Simulation summary

r2SCAN predicts that NdScGe (I4/mmm, tetragonal) has a K_0 of 71 GPa.
r2SCAN predicts that Ag2GeSeS2 (Cmc21, orthorhombic) has a K_0 of 55 GPa.